Computed values

At the DFT (PBEsol) level, an adsorbed Cu monomer on O-modified Rh(111) (¼ ML O) (remark: the added element's arrangement is assumed) shows a closest Rh separation at the diffusion saddle point (lowest-barrier hop) of 2.42 angstrom, a vertical distance above the clean surface's outermost atom at the saddle of the minimum-barrier hop of 0.68 angstrom, a Bader charge at the transition state of the lowest-barrier hop of 0.26 e and an unsigned Hirshfeld spin moment of the adatom in the transition state for the easiest hop of 0.00 Bohr magnetons.